Simulation summary

When Si: the Si(001) surface with 1 As, 2 P and 2 H added, structure 8aadc4 is calculated with PBEsol, the total energy change from the initial state is -1.36 eV.